Computed values

We ran rev-vdW-DF2 on the reaction RuH2(PF3)* → RuH2* + PF3* on Al-terminated RuAl(100) and found that its length of the breaking Ru-P bond in the transition state is 3.68 Å, its absolute value of the transition-state imaginary frequency, frozen slab is 38 cm^-1, its Q_ads^TS (Bader, net) is -2.40 e and its E_ZPE(TS) − E_ZPE(IS) is -0.05 eV. When the dissociation of adsorbed RuH2(PF3)4 into adsorbed RuH2(PF3)3 and adsorbed PF3 on the Ru/Si-terminated (110) surface of CsCl-type RuSi is calculated with rev-vdW-DF2, the length of the breaking Ru-P bond in the transition state is 2.96 Å, the absolute value of the transition-state imaginary frequency, frozen slab is 63 cm^-1, the Q_ads^TS (Bader, net) is -0.30 e and the E_ZPE(TS) − E_ZPE(IS) is -0.01 eV.